We ran DFT-r2SCAN on monoclinic ordered W0.125Mo0.875 (No. 10) and found that its DOS within ~0.2 eV of EF is 0.566 states/eV per atom.

When monoclinic Ga3 Pd7 (No. 12) (biaxially strained by -1% in the (001) plane) is calculated with DFT-PBE, the DOS within ~0.2 eV of EF is 0.297 states/eV per atom, the E_strained − E_unstrained is 2.087 meV/atom and the ⟨σ∥⟩ (tension positive) is -2.286 GPa.